ZrNbTi2Si4 (Pmm2), at 2.5 GPa | PBEsol | largest Nb–ligand distance in the first coordination shell: 2.873 angstrom | (V − V0)/V0: -1.778 %
orthorhombic HgCd2Te3 (Imm2) | SevenNet-0 (machine-learned potential) | bulk modulus B: 34 GPa
Ta6Co7 (R-3m), +2.25% shear strain between [11-20] and [1-100] | PBEsol | mean nearest-neighbour (NN) spacing: 2.483 angstrom | shortest bond length from Ta to its first coordination sphere: 2.591 angstrom | largest Ta–ligand distance in the first coordination shell: 3.130 angstrom
rhombohedral Sc3GaO6 (R-3) | PBEsol | calculated VBM–CBM gap: 4.1 eV
hexagonal ordered Ta0.5Nb0.5C (P-6) | SevenNet-0 (machine-learned potential) | enthalpy of formation: -0.2 eV/atom
tetragonal ordered CoGe0.4Si0.6 (P4/mmm), +2.25% biaxial strain in the (001) plane | PBE | net magnetic moment μ: 0.2 μB per atom
monoclinic ordered CuIn0.5Ga0.5O2 (C2/m), at 7.5 GPa | r2SCAN (remark: without LO-TO splitting) | top zone-centre optical mode: 737 cm-1
orthorhombic HfGeW2O10 (Pmm2), -2% biaxial strain in the (001) plane | PBEsol (remark: doubtful: the gap is so narrow that the bands may be crossed or inverted) | calculated min. direct gap: 0.298 eV